Calculated properties

- the CsCl-type NiAl(110) / 4 atomic planes of hcp Ru(0001) / CsCl-type NiAl(110) junction, listed from the bottom up, matched at 7:13:7 surface cells, strained by up to 1.4%, close-packed rows parallel: LAK + Landauer transport (remark: the same calculation in r2SCAN missed its lab check on sharp joins of pure metals; an idealized interface) specific resistance 1.42 fΩ m², mean electron reflection probability 59.3 %, Landauer conductance per area 0.4172 ×10¹⁵ S/m²